Calculated properties

BaO$_3$Sb (C2/m, monoclinic) was studied in DFT (LDA), where its max. Γ phonon freq. (computed cell) equals 555.0 1/cm.
Al$_6$Ta$_3$W$_2$ (Cmmm, orthorhombic) was studied in EAM (force field) (remark: doubtful: it relaxed to a cell whose proportions differ from the given one's by over 8%), where its max. Γ phonon freq. (computed cell) equals 288.0 1/cm and its formation energy referenced to the Cmmm phases of Ta$_5$Al$_6$ and W$_5$Al$_6$ equals -9.324 meV/atom.
tetragonal AgCdHgBSe4 (I-4, #82) was studied in optB88-vdW, where its max. Γ phonon freq. (computed cell) equals 530.2 1/cm.
Within SevenNet-l3i5 (machine-learned potential), Ca$_2$Fe$_3$LaO$_9$ (P$\bar{3}$m1, trigonal) is found to have a max. Γ phonon freq. (computed cell) of 526.6 1/cm.
Within MACE-MPA-0 (machine-learned potential), Ti4Ag3Au3 (Cmmm) is found to have a max. Γ phonon freq. (computed cell) of 219.9 1/cm.
Within DFT-PBEsol, FH$_5$K$_3$Sc (P1, triclinic) is found to have a max. Γ phonon freq. (computed cell) of 1340 1/cm.
ZnCdSb2Te4Cl2 (C2/m) was studied in DFT-PBEsol, where its max. Γ phonon freq. (computed cell) equals 191.1 1/cm.
Within PET-MAD-S 1.6 (machine-learned potential), F$_{18}$NbTa$_2$Zn$_3$ (Immm, orthorhombic) is found to have a max. Γ phonon freq. (computed cell) of 634.5 1/cm.
HfTiMo2W2O18 (I4mm) was studied in PET-OMat-S (machine-learned potential), where its max. Γ phonon freq. (computed cell) equals 973.8 1/cm.
Pt12AlGa3 (P-42m) was studied in MACE-MPA-0 (machine-learned potential), where its max. Γ phonon freq. (computed cell) equals 316.4 1/cm and its formation energy referenced to the I4/mcm phases of Pt$_3$Al and Pt$_3$Ga equals 0.454 meV/atom.
Within SevenNet-0 (machine-learned potential), SrZnO$_2$ (strontium zinc oxide) (Cmcm, orthorhombic) is found to have a max. Γ phonon freq. (computed cell) of 600.0 1/cm.
BaCu$_2$InSSe$_3$ (Cm, monoclinic) was studied in MACE-MPA-0 (machine-learned potential), where its max. Γ phonon freq. (computed cell) equals 287.1 1/cm and its formation energy referenced to the I$\bar{4}$2m phases of BaCu$_2$InS$_4$ and BaCu$_2$InSe$_4$ equals -1.772 meV/atom.
Within DFT-PBEsol, AuAlSe2 (I-42d) is found to have a max. Γ phonon freq. (computed cell) of 344.0 1/cm.
ordered Ta$_{0.5}$Nb$_{1.5}$Ru (Amm2, orthorhombic) was studied in DFT-HSE06, where its max. Γ phonon freq. (computed cell) equals 271.1 1/cm and its formation energy referenced to the I4/mmm phases of Ta$_2$Ru and Nb$_2$Ru equals -3.431 meV/atom.
CdCsCuSSe (C2/m, monoclinic) was studied in PET-OMAD-S (machine-learned potential), where its max. Γ phonon freq. (computed cell) equals 388.5 1/cm.
Co$_4$GaIn$_2$Ru (I4mm, tetragonal) was studied in PET-OMat-S (machine-learned potential), where its max. Γ phonon freq. (computed cell) equals 239.6 1/cm and its formation energy referenced to the P4/mmm phases of RuCo$_4$Ga$_3$ and RuCo$_4$In$_3$ equals 39.78 meV/atom.